Formula; Case; Method; Remark; Result
gas-phase reaction MoO2Cl2 + C6H5OH → MoO2(OC6H5)Cl + HCl; "second reactant: a molecular model of a phenolic hydroxyl; surface modeled: an oxidised carbon mask, or a resist"; r²SCAN-D4//ωB97X-D3(BJ); not checked against measurements; reaction enthalpy at 298 K 11.4 kJ/mol
gas-phase reaction Al(N(CH3)2)2(Me-amd) → Al(N(CH3)2)(Me-amd) + N(CH3)2; Me-amd: N,N'-dimethylacetamidinate; rev-vdW-DF2//PBE0-D3(BJ); not checked against measurements; reaction enthalpy at 298 K 366.0 kJ/mol
gas-phase addition of H2O to Nb((CH3)3CN)(N(CH3)2)3 to give Nb((CH3)3CNH)(N(CH3)2)3(OH) (with H2O as the second reactant); -; ωB97M-V//ωB97X-D3(BJ); not checked against measurements; "reaction enthalpy at 298 K -58.8 kJ/mol; Gibbs energy of reaction at 100 °C and 1 bar -0.7 kJ/mol; Gibbs energy of reaction at 200 °C and 1 bar 14.6 kJ/mol; Gibbs energy of reaction at 300 °C and 1 bar 29.7 kJ/mol; Gibbs energy of reaction at 400 °C and 1 bar 44.6 kJ/mol"
gas-phase reaction Pt(CH2CHCH2)2 → PtH(CH2CHCH2) + CH2CCH2; -; ωB97M(2)//PBE0-D3(BJ); not checked against measurements; reaction enthalpy at 298 K 287.2 kJ/mol